## a single Cu adatom at a B step (with a triangular microfacet), with Si in every second site of its edge, of Cu(111)
r²SCAN+rVV10 results
remark: the added element's arrangement is assumed
energy at the step's foot relative to the terrace: -0.657 eV

## diamond cubic Si [Fd-3m], Sc_i, charge +2, spin 1/2, about C3v symmetry, nucleus: Si with 4 Si at 2.34 to 2.48 Å and 1 Sc at 2.83 Å, 2.83 Å from the atom with the most spin, mean of 3 alike
DFT-HSE06 results
remark: the isotropic part lacks core polarization
principal ²⁹Si hyperfine value (smallest in size): 1.53 MHz
principal ²⁹Si hyperfine value (middle in size): 2.17 MHz
principal ²⁹Si hyperfine value (largest in size): -21.7 MHz